DFT results

ωB97M-V/SMD//B3LYP-D4 with 12 explicit outer waters and a learned potential's vibrations run on aqueous conversion of [Ag(NH2OH)2(H2O)2]⁺ (seesaw, singlet, ligand bound by 2 amine N, protonated at O on N ×2) to [Ag(NH2OH)2(H2O)]⁺ (T-shaped, singlet, ligand bound by 2 amine N, protonated at O on N ×2), balanced by liquid water; ligand, in any protonation state: hydroxylamine (remark: not checked against measurements; unsure by about 10 kJ/mol) finished: ΔG° at 25 °C = 19.0 kJ/mol
ωB97M-V/SMD//B3LYP-D4 with no outer waters run on aqueous conversion of [Zn(NH3)(OH)(H2O)3]⁺ (trigonal bipyramidal, singlet) to [Zn(NH3)(OH)(H2O)2]⁺ (tetrahedral, singlet), balanced by liquid water (remark: not checked against measurements) finished: ΔG° at 25 °C = -1.2 kJ/mol
PBE0-D3(BJ)/SMD//B3LYP-D4 with no outer waters run on the aqueous conversion of [Cu(C2H4N4)(OH)(H2O)3]⁺ (square pyramidal, doublet, ligand bound by 1 ring N, protonated at ring N) to [Cu(C2H3N4)(H2O)4]⁺ (square pyramidal, doublet, ligand bound by 1 ring N), balanced by liquid water; ligand, in any protonation state: 3-amino-1,2,4-triazole (remark: not checked against measurements) finished: ΔG° at 25 °C = 8.0 kJ/mol
ωB97M-V/SMD//B3LYP-D4 with no outer waters run on the aqueous conversion of [Mn(C6H5O7)(H2O)4]⁻ (octahedral, sextet, ligand bound by 2 carboxyl O, protonated at alcohol O) to [Mn(C6H5O7)(H2O)2]⁻ (trigonal bipyramidal, sextet, ligand bound by 1 alcohol OH and 2 carboxyl O, protonated at coordinated alcohol O), balanced by liquid water; ligand, in any protonation state: citrate (remark: not checked against measurements) finished: ΔG° at 25 °C = -4.0 kJ/mol
r2SCAN-D4/SMD//B3LYP-D4 with no outer waters run on aqueous conversion of [Zn(CH2N5)(OH)(H2O)2] (distorted tetrahedral, singlet, ligand bound by 1 ring N) to [Zn(CH3N5)(OH)2(H2O)] (tetrahedral, singlet, ligand bound by 1 ring N, protonated at ring N), balanced by liquid water; ligand, in any protonation state: 5-aminotetrazolate (remark: not checked against measurements) finished: ΔG° at 25 °C = 7.1 kJ/mol
PBE0-D3(BJ)/SMD//B3LYP-D4 with no outer waters run on aqueous conversion of [Hg(H2O)6]²⁺ (octahedral, singlet) to [Hg(H2O)5]²⁺ (trigonal bipyramidal, singlet), balanced by liquid water (remark: not checked against measurements) finished: ΔG° at 25 °C = 5.3 kJ/mol
r2SCAN-D4/SMD//B3LYP-D4 with no outer waters run on aqueous conversion of [Ti(NO2)(OH)3(H2O)] (distorted octahedral, singlet, ligand bound by 2 O) to [Ti(NO2)(OH)3(H2O)2] (octahedral, singlet, ligand bound by 1 O), balanced by liquid water; ligand, in any protonation state: nitrite (remark: not checked against measurements) finished: ΔG° at 25 °C = 8.1 kJ/mol
LC-ωPBE-D3(BJ)/SMD//B3LYP-D4 with no outer waters run on aqueous conversion of [Hf(C2F3O2)(OH)3(H2O)2] (distorted octahedral, singlet, ligand bound by 1 carboxyl O) to [Hf(C2F3O2)(OH)3(H2O)3] (capped octahedral, singlet, ligand bound by 1 carboxyl O), balanced by liquid water; ligand, in any protonation state: trifluoroacetate (remark: not checked against measurements) finished: ΔG° at 25 °C = 30.0 kJ/mol
PBE0-D3(BJ)/SMD//B3LYP-D4 with no outer waters run on aqueous conversion of [AlF4(H2O)2]⁻ (octahedral, singlet) to [AlF4]⁻ (tetrahedral, singlet), balanced by liquid water (remark: not checked against measurements) finished: ΔG° at 25 °C = -43.6 kJ/mol
LC-ωPBE-D3(BJ)/SMD//B3LYP-D4 with no outer waters run on aqueous conversion of [Cu(C2H7NO)2(H2O)2]²⁺ (octahedral, doublet, ligand bound by 2 alcohol OH and 2 amine N, protonated at coordinated alcohol O ×2) to [Cu(C2H7NO)2(H2O)]²⁺ (square pyramidal, doublet, ligand bound by 2 alcohol OH and 2 amine N, protonated at coordinated alcohol O ×2), balanced by liquid water; ligand, in any protonation state: ethanolamine (remark: not checked against measurements) finished: ΔG° at 25 °C = -4.3 kJ/mol
ωB97M-V/SMD//B3LYP-D4 with no outer waters run on the aqueous conversion of [NiCl3(H2O)3] (octahedral, doublet) to [NiCl3(H2O)2] (square pyramidal, doublet), balanced by liquid water (remark: not checked against measurements; spin-contaminated) finished: ΔG° at 25 °C = 18.5 kJ/mol
PBE0-D3(BJ)/SMD//B3LYP-D4 with no outer waters run on aqueous conversion of [Ni(C4H5NO4)(H2O)3] (octahedral, triplet, ligand bound by 1 amine N and 2 carboxyl O) to [Ni(C4H5NO4)(H2O)4] (octahedral, triplet, ligand bound by 1 amine N and 1 carboxyl O), balanced by liquid water; ligand, in any protonation state: L-aspartate (remark: not checked against measurements) finished: ΔG° at 25 °C = 22.4 kJ/mol
r2SCAN-D4/SMD//B3LYP-D4 with no outer waters run on the aqueous conversion of [Ti(C3H3O4)2(OH)2(H2O)] (distorted octahedral, singlet, ligand bound by 3 carboxyl O, protonated at carboxyl O ×2) to [Ti(C3H2O4)(C3H3O4)(OH)(H2O)2] (octahedral, singlet, ligand bound by 3 carboxyl O, protonated at carboxyl O), balanced by liquid water; ligand, in any protonation state: malonate (remark: not checked against measurements) finished: ΔG° at 25 °C = 2.0 kJ/mol
LC-ωPBE-D3(BJ)/SMD//B3LYP-D4 with no outer waters run on aqueous conversion of [Ru(N2H4)(H2O)5]³⁺ (octahedral, doublet, ligand bound by 1 amine N) to [Ru(N2H5)(OH)(H2O)4]³⁺ (octahedral, doublet, ligand bound by 1 amine N, protonated at amine N), balanced by liquid water; ligand, in any protonation state: hydrazine (remark: not checked against measurements) finished: ΔG° at 25 °C = -8.8 kJ/mol
ωB97M-V/SMD//B3LYP-D4 with 12 explicit outer waters and a learned potential's vibrations run on aqueous conversion of [Zn(C6H4O2)(OH)(H2O)]⁻ (tetrahedral, singlet, ligand bound by 2 phenolic O) to [Zn(C6H4O2)(OH)(H2O)2]⁻ (trigonal bipyramidal, singlet, ligand bound by 2 phenolic O), balanced by liquid water; ligand, in any protonation state: catecholate (remark: not checked against measurements; unsure by about 10 kJ/mol) finished: ΔG° at 25 °C = 2.0 kJ/mol
LC-ωPBE-D3(BJ)/SMD//B3LYP-D4 with no outer waters run on aqueous conversion of [Hf(NH2O)(OH)3(H2O)2] (distorted pentagonal bipyramidal, singlet, ligand bound by 1 O on N and 1 amine N) to [Hf(NH2O)(OH)3(H2O)] (trigonal prismatic, singlet, ligand bound by 1 O on N and 1 amine N), balanced by liquid water; ligand, in any protonation state: hydroxylamine (remark: not checked against measurements) finished: ΔG° at 25 °C = 4.5 kJ/mol
ωB97M-V/SMD//B3LYP-D4 with 12 explicit outer waters and a learned potential's vibrations run on aqueous conversion of [Cu(NH3)(H2O)4]²⁺ (square pyramidal, doublet) to [Cu(NH3)(H2O)5]²⁺ (octahedral, doublet), balanced by liquid water (remark: not checked against measurements; unsure by about 10 kJ/mol) finished: ΔG° at 25 °C = 8.0 kJ/mol
r2SCAN-D4/SMD//B3LYP-D4 with no outer waters run on aqueous conversion of [LaF(H2O)8]²⁺ (capped square antiprismatic, singlet) to [LaF(H2O)7]²⁺ (dodecahedral, singlet), balanced by liquid water (remark: not checked against measurements) finished: ΔG° at 25 °C = -0.4 kJ/mol
LC-ωPBE-D3(BJ)/SMD//B3LYP-D4 with no outer waters run on aqueous conversion of [Zn(C2H5O7P2)(H2O)4]⁻ (octahedral, singlet, ligand bound by 2 phosphoryl O, protonated at alcohol O and phosphoryl O) to [Zn(C2H5O7P2)(H2O)3]⁻ (trigonal bipyramidal, singlet, ligand bound by 2 phosphoryl O, protonated at alcohol O and phosphoryl O), balanced by liquid water; ligand, in any protonation state: 1-hydroxyethane-1,1-diphosphonate (remark: not checked against measurements) finished: ΔG° at 25 °C = 1.7 kJ/mol
ωB97M-V/SMD//B3LYP-D4 with no outer waters run on aqueous conversion of [Pb(NH3)3(H2O)2]²⁺ (roughly square pyramidal, singlet) to [Pb(NH3)3]²⁺ (trigonal pyramidal, singlet), balanced by liquid water (remark: not checked against measurements) finished: ΔG° at 25 °C = -7.5 kJ/mol
PBE0-D3(BJ)/SMD//B3LYP-D4 with no outer waters run on aqueous conversion of [Co(HO2)3(H2O)3]⁻ (octahedral, quartet, ligand bound by 3 O, protonated at O ×3) to [Co(HO2)3(H2O)]⁻ (tetrahedral, quartet, ligand bound by 3 O, protonated at O ×3), balanced by liquid water; ligand, in any protonation state: peroxide (remark: not checked against measurements) finished: ΔG° at 25 °C = -23.1 kJ/mol
ωB97M-V/SMD//B3LYP-D4 with no outer waters run on aqueous conversion of [Ga(CHN4)(H2O)5]²⁺ (octahedral, singlet, ligand bound by 1 ring N) to [Ga(CH2N4)(OH)(H2O)4]²⁺ (octahedral, singlet, ligand bound by 1 ring N, protonated at ring N), balanced by liquid water; ligand, in any protonation state: tetrazolate (remark: not checked against measurements) finished: ΔG° at 25 °C = -0.6 kJ/mol
r2SCAN-D4/SMD//B3LYP-D4 with no outer waters run on aqueous conversion of [Sb(NH2OH)(OH)3] (seesaw, singlet, ligand bound by 1 amine N, protonated at O on N) to [Sb(NH2O)(OH)2(H2O)] (seesaw, singlet, ligand bound by 1 O on N), balanced by liquid water; ligand, in any protonation state: hydroxylamine (remark: not checked against measurements) finished: ΔG° at 25 °C = 5.3 kJ/mol
LC-ωPBE-D3(BJ)/SMD//B3LYP-D4 with no outer waters run on aqueous conversion of [Zn(C2H4NO2)(OH)(H2O)3] (octahedral, singlet, ligand bound by 1 amine N and 1 carboxyl O) to [Zn(C2H4NO2)(OH)(H2O)] (tetrahedral, singlet, ligand bound by 1 amine N and 1 carboxyl O), balanced by liquid water; ligand, in any protonation state: glycinate (remark: not checked against measurements) finished: ΔG° at 25 °C = -27.3 kJ/mol
PBE0-D3(BJ)/SMD//B3LYP-D4 with no outer waters run on aqueous conversion of [Zn(C7H6N2)(OH)(H2O)2]⁺ (tetrahedral, singlet, ligand bound by 1 ring N, protonated at ring N) to [Zn(C7H5N2)(H2O)5]⁺ (octahedral, singlet, ligand bound by 1 ring N), balanced by liquid water; ligand, in any protonation state: benzimidazole (remark: not checked against measurements) finished: ΔG° at 25 °C = 26.6 kJ/mol
LC-ωPBE-D3(BJ)/SMD//B3LYP-D4 with no outer waters run on aqueous conversion of [Mn(SO4)(H2O)5] (octahedral, sextet, ligand bound by 1 sulfuryl O) to [Mn(SO4)(H2O)4] (octahedral, sextet, ligand bound by 2 sulfuryl O), balanced by liquid water; ligand, in any protonation state: sulfate (remark: not checked against measurements) finished: ΔG° at 25 °C = 5.9 kJ/mol
r2SCAN-D4/SMD//B3LYP-D4 with no outer waters run on aqueous conversion of [SnF(H2O)3]⁺ (distorted seesaw, singlet) to [SnF(H2O)4]⁺ (square pyramidal, singlet), balanced by liquid water (remark: not checked against measurements) finished: ΔG° at 25 °C = 7.7 kJ/mol
ωB97M-V/SMD//B3LYP-D4 with no outer waters run on the aqueous conversion of [TiCl2(H2O)4]⁺ (octahedral, doublet) to [TiCl2(H2O)5]⁺ (pentagonal bipyramidal, doublet), balanced by liquid water (remark: not checked against measurements) finished: ΔG° at 25 °C = 31.3 kJ/mol
ωB97M-V/SMD//B3LYP-D4 with 12 explicit outer waters and a learned potential's vibrations run on aqueous conversion of [In(HO2)2(H2O)4]⁺ (octahedral, singlet, ligand bound by 2 O, protonated at O ×2) to [In(HO2)2(H2O)5]⁺ (capped octahedral, singlet, ligand bound by 2 O, protonated at O ×2), balanced by liquid water; ligand, in any protonation state: peroxide (remark: not checked against measurements; unsure by about 10 kJ/mol; a structure keeps a stray imaginary mode) finished: ΔG° at 25 °C = 20.0 kJ/mol
ωB97M-V/SMD//B3LYP-D4 with 12 explicit outer waters and a learned potential's vibrations run on the aqueous conversion of [MoCl(OH)3(H2O)2] (octahedral, triplet) to [MoCl(OH)3(H2O)] (trigonal bipyramidal, triplet), balanced by liquid water (remark: not checked against measurements; unsure by about 10 kJ/mol) finished: ΔG° at 25 °C = 16.0 kJ/mol
LC-ωPBE-D3(BJ)/SMD//B3LYP-D4 with no outer waters run on aqueous [AlF₂(OH)(H₂O)₃] (oct, singlet) → [AlF₂(OH)(H₂O)₂] (TBP, singlet) conversion, balanced by liquid water (remark: not checked against measurements) finished: ΔG° at 25 °C = -12.7 kJ/mol
PBE0-D3(BJ)/SMD//B3LYP-D4 with no outer waters run on aqueous conversion of [Sr(OH)2(H2O)6] (distorted square antiprismatic, singlet) to [Sr(OH)2(H2O)4] (trigonal prismatic, singlet), balanced by liquid water (remark: not checked against measurements) finished: ΔG° at 25 °C = 7.6 kJ/mol